Relaxed structures from a DFT study of the aqueous cleavage of the Si-N bond of Si(OH)3-N(SiH3)2 (a cluster model of silicon nitride) by acetic acid; 3 further explicit waters

They can include metastable forms and fragments. Learned potentials proposed many of the starting structures.

The reactants' complex (2 C, 19 H, 1 N, 8 O and 3 Si atoms, singlet), relaxed in B3LYP-D4 in a continuum of water:
33
pbc="F F F"
O 2.483 0.802 -2.339
Si 1.488 0.21 -1.18
O 2.39 -0.582 -0.069
O 0.695 1.48 -0.5
N 0.389 -0.894 -1.903
Si -0.874 -0.364 -2.988
Si 0.556 -2.609 -1.602
O -1.497 -1.197 1.361
C -2.176 -0.224 0.787
C -3.587 -0.594 0.44
O -1.692 0.886 0.563
O 1.968 3.177 1.251
O 0.941 -0.69 2.206
O 1.201 1.684 3.397
H 3.135 1.476 -2.094
H 1.961 -0.685 0.819
H -0.149 1.274 -0.022
H -2.214 -0.707 -2.451
H -0.771 1.105 -3.152
H -0.734 -1.013 -4.316
H 1.863 -3.124 -2.08
H 0.409 -2.947 -0.169
H -0.53 -3.275 -2.366
H -0.564 -0.924 1.643
H -4.139 -0.818 1.367
H -3.585 -1.509 -0.172
H -4.077 0.223 -0.101
H 1.584 4.064 1.177
H 1.519 2.641 0.555
H 1.172 -1.373 2.854
H 1.024 0.186 2.685
H 1.454 2.302 2.663
H 0.356 2.019 3.733

The products' complex (2 C, 19 H, 1 N, 8 O and 3 Si atoms, singlet), relaxed in B3LYP-D4 in a continuum of water:
33
pbc="F F F"
O -0.605 -2.619 1.896
Si -0.886 -1.598 0.684
O -0.612 -0.061 1.152
O -2.386 -1.89 0.155
N -0.226 2 -0.667
Si -1.409 3.218 -0.246
Si 1.512 2.204 -0.616
O 0.245 -1.977 -0.521
C 0.395 -1.489 -1.752
C 1.574 -2.057 -2.478
O -0.365 -0.651 -2.221
O 1.59 -2.255 3.351
O -3.136 -0.261 -1.837
O 1.315 0.454 3.104
H 0.219 -2.526 2.456
H -0.517 0.68 0.488
H -2.768 -1.296 -0.547
H -2.746 2.576 -0.25
H -1.075 3.722 1.106
H -1.426 4.364 -1.192
H 1.83 2.929 0.636
H 2.146 0.865 -0.616
H 2.03 2.979 -1.772
H -3.377 0.627 -1.53
H 1.638 -1.649 -3.492
H 1.488 -3.154 -2.51
H 2.489 -1.817 -1.913
H -2.199 -0.192 -2.113
H 1.6 -1.264 3.365
H -0.519 1.423 -1.465
H 1.484 -2.526 4.275
H 2.063 0.889 2.666
H 0.634 0.351 2.402

An intermediate (2 C, 19 H, 1 N, 8 O and 3 Si atoms, singlet), relaxed in B3LYP-D4 in a continuum of water:
33
pbc="F F F"
O 1.027 -0.778 0.29
Si 0.341 0.488 -0.538
O -1.254 0.376 -0.92
O 1.289 1.681 -1.196
N 0.745 -0.537 -2.233
Si 2.315 -1.435 -2.164
Si 0.563 0.475 -3.721
O 0.52 0.218 2.69
C 0.111 1.293 2.216
C -0.351 2.425 3.088
O 0.035 1.521 0.938
O -1.84 -1.542 2.453
O -3.059 0.522 1.096
O -0.724 -2.959 0.33
H -0.008 -2.291 0.25
H -1.906 0.542 -0.192
H 1.366 2.49 -0.669
H 2.102 -2.722 -1.479
H 3.325 -0.585 -1.512
H 2.716 -1.683 -3.571
H -0.489 1.488 -3.527
H 1.879 1.08 -4.007
H 0.187 -0.449 -4.815
H 1.012 -0.632 1.269
H -1.427 2.585 2.913
H 0.168 3.352 2.799
H -0.177 2.204 4.147
H -1.512 -2.126 1.729
H -1.041 -1.064 2.741
H -2.674 -0.215 1.636
H 0 -1.248 -2.255
H -2.964 1.311 1.65
H -0.274 -3.785 0.562
